Computed values

r2SCAN+rVV10 predicts that the removal of one surface atom as IrF4(g) on O-modified Ir(111) (0.25 ML O in fcc threefold hollows, 2×2) with 7.9 F per nm² adsorbed (periodic surface cell, 1.02 nm² in area) (remark: not checked against measurements; a rebuilt layer, which a real surface needn't reach; an upper bound) has an energy of removal at the most favourable site found, using surface ligands where any are needed of 5.06 eV.